First-principles data

IrRh2CoAl4 in R-3m, (10-10) surface, 6.0 Å film
functional: r2SCAN+rVV10
magnetization M: 0.13 μB per atom

MnPd₄Cu₄, thin film exposing the (110) face, about 11 Å thick (on the ordered crystal's own axes), with Ag for the outermost Cu
functional: HSE06
magnetization M: 0.52 μB per atom

CoPd₂ in C2/m, #12, (100) surface, 14.5 Å film
functional: r2SCAN
magnetization M: 0.91 μB per atom

Fe₂Pt₃Al in Cmmm, #65
functional: HSE06
magnetization M: 1.19 μB per atom